## orthorhombic Ba₂CaHf₃O₉ (Amm2), uniaxial strain ∥ [100]: +2.4%, transverse dimensions constant
DFT (PBE) results
electron effective mass: 0.56 m_e

## orthorhombic ordered Sc₀.₅In₀.₅N (Pmmm)
revPBE results
electron effective mass: 0.33 m_e

## TiHf2O6 (C222)
r2SCAN meta-GGA results
electron effective mass: 1.46 m_e

## rhombohedral ordered Mg₀.₂₅Cd₀.₁₂₅Zn₀.₆₂₅Se (R3m), -1% equibiaxial strain in (0001)
DFT (PBE) results
electron effective mass: 0.11 m_e